DFT results

Within ωB97M-V//ωB97X-D3(BJ), the gas-phase dissociative electron attachment e⁻ + GaCl(NMe3) → Ga(NMe3) + Cl⁻ (remark: not checked against measurements) is found to have a thermochemical threshold energy at 0 K of 1.29 eV. oxygen vacancy near the a-Al₂O₃/a-In₃GaZn₂O₈ interface (4-coordinated site (all Al) in amorphous Al₂O₃, 5.2 Å away from interface 1) was studied in HSE06 (remark: one site in one model), where its net spin moment (charge state +2) equals 0.00 μB and its shortest distance across the vacancy, Al-Al (charge state +2) equals 2.93 Å. An O atom (neighbours Ga at 1.85 Å (which has 4 O), Ga at 1.89 Å (4 O), In at 2.09 Å (5 O)) in a-InGaZnO₄ (cooling rate 270 K/ps) (quenched, defect-free, sample ID 6) was studied in r2SCAN (remark: not checked against measurements; a learned potential made the glass), where its initial-state O 1s binding-energy shift (relative to its element's mean in the defect-free film) equals 0.29 eV. Within RPBE//r2SCAN+rVV10, the reaction C(CH3)3* → H* + CH2C(CH3)2(g) (β-hydride elimination; the group's β H atom goes to a surface Si atom that is two bonds from its site) at the two atoms of one dimer (Si-C(CH3)3 and Si-H) on clean Si(001)-(2×1) apart from the reaction site (lateral cell area of 2.36 nm²) (remark: not checked against measurements; a state with two lone dangling bonds may have a lower, spin-polarized form) is found to have a reaction energy (to the separated products) of 0.99 eV, a reaction energy (to the adsorbed products, before desorption) of 0.78 eV and a desorption energy of the gaseous product of 0.21 eV. Within transition-state theory on rev-vdW-DF2//r2SCAN+rVV10, tetrakis(dimethylamido)hafnium adsorbed on a full inhibitor layer of bis(dimethylamino)dimethylsilane (bound by SiMe2(NMe2)2 → SiC6H17N2* + ½ H2; 1.2 per nm²), less one molecule per cell, on clean Pt(111) (lateral cell area 1.67 nm², under 10 Pa of gas) (remark: not checked against measurements; with estimated vibrations) is found to have a log10 of the equilibrium fractional coverage by the intact molecule, ignoring reactions (250 °C) of 0.0. Within HSE06 on r2SCAN geometries, copper interstitial in amorphous La₂Hf₂O₇ (defect charge +2, E_F at mid-gap, mean over cells (lowest-energy site in each)) (remark: not checked against measurements; a learned potential made the glass) is found to have a solution energy (against a free Cu atom) of -1.70 eV. Within transition-state theory on rev-vdW-DF2//r2SCAN+rVV10, the reaction Hf(OiPr)4 → C12H27HfO4* + H* (by C-H scission; Hf(OiPr)4 = tetraisopropoxohafnium) at a full inhibitor layer of aniline (bound by aniline → C6H6N* + ½ H2; 5.4 per nm²), less one molecule per cell, on clean Cu(111) (lateral cell area 1.48 nm², under 10 Pa of gas) (remark: not checked against measurements; with estimated vibrations) is found to have a Arrhenius activation energy of the reaction from the adsorbed state (250 °C) of 1.85 eV, a log10 of the rate constant of the reaction from the adsorbed state in s⁻¹ (250 °C) of -5.9, a log10 of the reverse rate constant in s⁻¹ (250 °C) of 7.9 and a log10 of the reaction probability per collision (250 °C) of -19.2. the gas-phase reaction Al(C2H5)Br2 → Al(CH2)Br2 + CH3 was studied in ωB97M(2)//PBE0-D3(BJ) (remark: not checked against measurements), where its reaction enthalpy at 298 K equals 355.2 kJ/mol. Randomly distributed Cu_Al substitutional defects in Cu₃Al in Pmmn (c = 6.2/100 per lattice site, or 25% relative to Al sites only) was studied in PBEsol, where its density equals 7.99 g/cm³ and its volume change from the perfect crystal with as many sites (uncertain by 0.5 points or more) equals -1.1 %. An O atom (bonded to 1 In and 3 Zn at 1.97 to 2.20 Å) in amorphous In-Zn-O with In:Zn = 1:2 (quenched, defect-free, sample ID 1) was studied in r2SCAN with semicore states (remark: such values missed their lab check; a learned potential made the glass), where its quadrupole coupling C_Q of ¹⁷O equals -1.90 MHz. Within optB86b-vdW, a parallel InSe bilayer along the AbbA BccB → AbbA CaaC sliding path (compressed along the stacking direction at 0.5 GPa, stacking written bottom first, anions in caps) (remark: the same calculation in r2SCAN+rVV10 missed its lab check; sensitive to the choice of valence shells) is found to have a width of a shear domain wall (Frenkel-Kontorova model) of 2.95 nm. Mg/Si co-substituted wurtzite AlN with cation-site fractions of 8.33% Mg and 8.33% Si ((0001) film, +2% epitaxial strain, one Al₄₀Mg₄Si₄N₄₈ SQS supercell, single-domain state) was studied in LDA (remark: the same calculation in r2SCAN+rVV10 missed its lab check), where its piezoelectric constant d33,f of a clamped film (along its normal) equals 7.22 pm/V. Within RPBE, a vacant Si site on the Si-terminated (211) facet of Ta₂Si (structure type CuAl₂) (surface reconstructed within the as-cleaved cell, lowest-energy structure found) (remark: not checked against measurements; this form of the face wouldn't be stable in equilibrium) is found to have an effective formation energy (against the bulk, stoichiometric crystal at 300 °C) of 0.34 eV. the process e⁻ + GeH(OH) → GeH + OH⁻ (dissociative attachment, gas phase) was studied in ωB97M-V//ωB97X-D3(BJ) (remark: not checked against measurements), where its thermochemical threshold energy at 0 K equals 2.54 eV. Within HSE06-D3(BJ)//r2SCAN+rVV10, the reaction C3H7Cl2Si* + H2 → C3H8Cl2Si + H* at a full inhibitor layer of trichloro(propyl)silane (bound by Si(nPr)Cl3 + H* → SiC3H7Cl2* + HCl; 2.6 per nm²) on a-Si₃N₄ with 4.3 NH₂/nm² and 4.3 NH/nm² (slab cell with a surface area of 1.16 nm²) (remark: r2SCAN+rVV10 missed its lab check on layers' densities and losses; its edge-sharing tetrahedra may be unusually reactive; one patch of a glass that a learned potential made; the slab has a lower form) is found to have a reaction energy (from the separated reactants to the adsorbed products) of 0.56 eV, a reaction energy (from the separated reactants to the separated products) of 1.24 eV and a desorption energy of the gaseous product of 0.68 eV. MoF₂Cl₃⁺ formation from gas-phase MoF₂Cl₄ (e⁻ + MoF₂Cl₄ → MoF₂Cl₃⁺ + Cl + 2e⁻) was studied in ωB97M-V//ωB97X-D3(BJ) (remark: not checked against measurements), where its thermochemical threshold energy at 0 K equals 10.72 eV. Within ωB97M-V/C-PCM//B3LYP-D4, Si-O scission by HO₂⁻(aq) (no O-O scission in the anion, SiO₂ modeled as the cluster Si(OSiH₃)F₂-OSiH₃) (with 3 extra explicit water molecules and 1 M etchant, via an associative route) (remark: this method missed its lab check; no saddle was found, so a constrained structure stands in for it) is found to have a Gibbs energy of the first transition state relative to the separated reactants (Si-O forms, 25 °C) of 29.5 kJ/mol. An O atom (bonded to 2 In and 2 Zn; 3.28 Å from the defect) at interstitial H (charge -1; as H on metal; nearest metals Zn at 1.6 Å, Zn at 1.7 Å, Zn at 2.7 Å, Zn at 2.8 Å and In at 2.8 Å) in amorphous In-Zn oxide (In:Zn = 1:5) was studied in r2SCAN (remark: such values missed their lab check; a learned potential made the glass; usually not the lowest form at this charge), where its quadrupole coupling C_Q of ¹⁷O equals 1.79 MHz and its field-gradient asymmetry η equals 0.22. Within harmonic transition-state theory on optB88-vdW//rev-vdW-DF2, cyclo[C(C)CCC(C)CHCH]_ad → CCCHCHC(C)CC_ad on the (101̄5) surface of Ru (remark: the same calculation in rev-vdW-DF2 missed its lab check on barriers) is found to have a log10 of the forward rate constant in s⁻¹ (200 °C) of 2.2, a log10 of the forward rate constant in s⁻¹ (300 °C) of 4.2, a log10 of the forward rate constant in s⁻¹ (400 °C) of 5.7 and a log10 of the backward rate constant in s⁻¹ (300 °C) of -1.7. An O atom (neighbours Ga at 1.83 Å (which has 4 O), Ga at 1.84 Å (4 O), Zn at 2.08 Å (5 O); 2.86 Å from the defect) at an O vacancy holding one H (charge -1; as H on metal; the missing O was bonded to 1 In and 2 Ga; nearest metals Ga at 1.8 Å, Ga at 2.0 Å, Ga at 2.8 Å, In at 3.0 Å and Zn at 3.3 Å) in amorphous multicomponent oxide with In, Ga and Zn cations in a mole ratio of 1:3:2 was studied in LAK on r2SCAN geometries (remark: such values missed their lab check; a learned potential made the glass; metals trap two of the electrons, and in HSE06 such forms are almost never as stable as charge +1; includes a lasting rearrangement of the glass), where its quadrupole coupling C_Q of ¹⁷O equals -4.75 MHz and its field-gradient asymmetry η equals 0.54. the Σ5 (001) twist grain boundary in C11b WSi2 was studied in r2SCAN (remark: a lower structure may exist), where its shortest Si-Si distance equals 2.31 Å, its shortest Si-W distance equals 2.39 Å and its shortest W-W distance equals 2.96 Å. Within HSE06-D3(BJ)//r2SCAN+rVV10, the reaction Ru(chd)(CO)3 → Ru(chd)(CO)2* + CO (Ru(chd)(CO)3 = tricarbonyl(1,3-cyclohexadiene)ruthenium) at a full inhibitor layer of bis(dimethylamino)dimethylsilane (bound by SiMe2(NMe2)2 + H* → SiC4H12N* + C2H7N; 2.1 per nm²), less one molecule per cell, on a-SiO₂ with an OH site density of 4.1 sites/nm² (slab cell with a surface area of 1.45 nm²) (remark: not checked against measurements; one patch of a glass that a learned potential made; the reference layer relaxed to a lower form; the slab has a lower form) is found to have a transition-state energy (relative to the separated reactants) of 0.84 eV, an activation barrier (from the adsorbed state) of 1.60 eV, a shift of the transition-state energy by the inhibitor (inhibited less uninhibited surface, each at its best site) of 0.05 eV, a reaction energy (from the separated reactants to the adsorbed products) of 0.61 eV and a reaction energy (from the separated reactants to the separated products) of 0.89 eV. Within scalar-relativistic Hartree-Fock, an isolated pair of neutral Hf and Os atoms (lowest electronic state found, relative to the separate atoms) (remark: not checked against measurements) is found to have an interaction energy (1 Å apart) of 267.6 eV. C2H2 adsorbed on Mo(111) was studied in optB88-vdW//rev-vdW-DF2 (remark: the same calculation in rev-vdW-DF2 missed its lab check on binding energies), where its harmonic free energy of adsorption at 10 Pa (200 °C) equals -2.04 eV, its harmonic free energy of adsorption at 10 Pa (300 °C) equals -1.78 eV and its harmonic free energy of adsorption at 10 Pa (400 °C) equals -1.52 eV. diffusion of subsurface S toward the Ir(111) surface (θ_S = 1.7 nm⁻², IS: lowest subsurface minimum at depth ≤ 2.15 Å, FS: lowest on-surface minimum) was studied in r2SCAN+rVV10 on rescaled rev-vdW-DF2 geometries (remark: not checked against measurements; metastable, as a structure with a displaced host atom lies lower), where its overall barrier (without zero-point energy) equals 0.04 eV. Mg on Si's site next to interstitial H in 4H-SiC in P63mc (4H polytype, charge +1, spin 1, on the quasi-cubic site of Si, about Cs symmetry, nucleus: Si with 4 C at 1.85 to 1.88 Å, 1.85 Å from the atom with the most spin, mean of 2 alike) was studied in r2SCAN on HSE06 geometries (remark: the isotropic part lacks core polarization), where its isotropic ²⁹Si hyperfine coupling a equals 12.3 MHz and its axial ²⁹Si hyperfine coupling b (A∥ = a + 2b) equals 0.29 MHz. H bound to the Si vacancy in Mo₃Si in Pm3̄n (H in 3-fold Mo coordination) was studied in r2SCAN, where its shortest H-Mo distance equals 1.97 Å and its distance of H from the nearest ideal Si site (a vacated one) equals 1.13 Å. Within LDA, wurtzite AlN with Ga on 12.5% of the cation sites and Y on 12.5% of the cation sites (stress-free, one quasi-random Al36Ga6Y6N48 cell) (remark: not checked against measurements) is found to have a lattice constant a of 3.181 Å and a lattice constant c of 5.051 Å. the O⁻ + Re(O)H⁺ ion-pair channel of gas-phase ReO₂H under electron impact was studied in PBE0-D3(BJ)//ωB97X-D3(BJ) (remark: not checked against measurements; a ground state's spin is unsure), where its thermochemical threshold energy at 0 K equals 13.95 eV. the chlorine–manganese neutral-atom pair in isolation (for the lowest-energy unrestricted determinant found) was studied in scalar-relativistic LDA (remark: unlike r2SCAN's), where its net number of unpaired spins (1 Å apart) equals 2 and its net number of unpaired spins (1.8 Å apart) equals 4. The reaction Zr* + 4 F* + Si(CH3)3(OCH3)(g) → Zr vacancy + ZrF3(OCH3)(g) + SiF(CH3)3(g) at a top Zr atom (originally bonded to 6 F) on β-ZrF4(100) (1.54 nm² cell) was studied in HSE06-D3(BJ)//r2SCAN+rVV10 (remark: r2SCAN+rVV10 missed its lab check on which materials etch), where its overall reaction energy per atom removed equals 2.91 eV. Within LDA, anatase-phase TiO₂ in which 2 Ga and 1 W replace Ti atoms in a cell of 16 formula units (lowest-energy arrangement identified, zero stress, space group P4̄m2, ideal anatase cell setting with a ≤ b) (remark: the same calculation in PBEsol on the r2SCAN+rVV10 structure missed its lab check) is found to have an optical permittivity along a of 6.43, an optical permittivity along b of 6.43 and an optical permittivity along c of 5.93.